DFT results

Q: What does DFT-PBE give for La2Y2N3F3 in Pm (+0.8% uniaxial strain along [001])?
A: The longest F–X distance (X = first-shell neighbor) is 3.154 angstrom and the avg. transverse strain εT is -0.318 %.

Q: What does DFT-PBE give for monoclinic CuF2 (-4.5% uniaxial strain along [001]) (remark: not the ground state)?
A: The longest F–X distance (X = first-shell neighbor) is 1.940 angstrom.